Computed values

Crystal, Space group, System, Theory, Result
ZrTi3Si3Ge, "Pm, #6", shear strain of +1.8% between the [100] and [010] directions, PET-MAD-S 1.6 (machine-learned potential), energy relative to the unstrained structure 1.081 meV per atom; τ 1.266 GPa
KPbTa2O6, "Fm-3m, #225", "uniaxially strained by +2% along [110], zero transverse strain", SevenNet-0 (machine-learned potential), energy relative to the unstrained structure 4.749 meV per atom; applied uniaxial stress (σ > 0 for tension) 5.609 GPa
WNi4Al3, "I4/mmm, #139", "uniaxially strained by +2% along [001], zero transverse strain", EAM (force field), energy relative to the unstrained structure 1.823 meV per atom; applied uniaxial stress (σ > 0 for tension) 2.047 GPa
Mg2Hg4SSe5, P3m1, -3% biaxial strain in the (0001) plane, r2SCAN-L, energy relative to the unstrained structure 11.49 meV per atom; mean in-plane normal stress in the tension-positive convention -2.175 GPa
θ-Al2O3, -, +3.6% [100] uniaxial strain, MACE-MPA-0 (machine-learned potential), energy relative to the unstrained structure 7.296 meV per atom; applied uniaxial stress (σ > 0 for tension) 6.733 GPa
MnAlB, "C2/m, #12", +3.6% (001) biaxial strain, PET-OMat-S (machine-learned potential), energy relative to the unstrained structure 21.17 meV per atom; mean in-plane normal stress in the tension-positive convention 8.500 GPa
GaAl3P4, Pmm2, +0.75% biaxial strain in the (100) plane, SevenNet-0+D3(BJ) (machine-learned potential), energy relative to the unstrained structure 0.902 meV per atom; mean in-plane normal stress in the tension-positive convention 0.963 GPa
Rh3IrAl4, "P4/mmm, #123", "+2% (110) biaxial strain, out-of-plane dimension fixed", CHGNet 0.3.0 (machine-learned potential), energy relative to the unstrained structure 11.02 meV per atom; mean in-plane normal stress in the tension-positive convention 6.270 GPa